Calculated properties

crystal; system; functional; remark; infrared intensity lost (per cell, as that of one line of the same height) [km/mol]
H-terminated Si(110) (apart from the reaction site); loss peak (mostly the Si-H stretch of SiH bonded to three Si) in the infrared difference spectrum (after less before, reacting groups only, field normal to the surface, 20 cm-1 line width) of the step GeH3* → GeH* + H2(g) (at two bonded surface atoms (Si-GeH3 and Si-H)), 1.3 nm² cell; r2SCAN+rVV10; "not checked against measurements; this method's intensities are noisy on Si and Ge, and weak ones by twofold or more; the product may have lower forms"; 7.3